DFT results

crystal & case & theory & remark & isotropic ⁶⁷Zn hyperfine coupling [MHz] & principal ⁶⁷Zn hyperfine value (smallest in size) [MHz] & principal ⁶⁷Zn hyperfine value (middle in size) [MHz] & principal ⁶⁷Zn hyperfine value (largest in size) [MHz] \\
\hline
amorphous InGaZnO4 with a low mass density of 4.75 g cm⁻³ & Zn atom (neighbours O at 1.85, 1.95 and 2.01 Å; nearest metal In at 2.99 Å; 2.25 Å from the defect) at an O vacancy with one H 3.1 Å away (charge 0; as H on metal; the missing O was bonded to 1 In, 1 Ga and 1 Zn; the metals nearest to the vacant site are In at 1.7 Å, Zn at 2.2 Å, Zn at 3.2 Å, In at 3.4 Å and Ga at 3.4 Å) & HSE06 on r2SCAN geometries & not checked against measurements; a learned potential made the glass; the isotropic part lacks core polarization; this form is never the stable one in HSE06 & 9.4 & 7.7 & 8.6 & 11.8 \\
amorphous Ga-Zn oxide (Ga:Zn = 1:5) & Zn atom (neighbours O at 1.93, 1.99, 2.03 and 2.05 Å; nearest metal Zn at 2.79 Å; 2.67 Å from the defect) at an O vacancy holding one H (charge 0; as H on metal; the missing O was bonded to 1 Ga and 2 Zn; nearest metals Zn at 1.8 Å, Zn at 2.1 Å, Zn at 2.7 Å, Ga at 2.7 Å and Zn at 2.8 Å) & r2SCAN & not checked against measurements; a learned potential made the glass; the isotropic part lacks core polarization; this form is never the stable one in HSE06 & 15.7 & 14.5 & 15.8 & 16.8 \\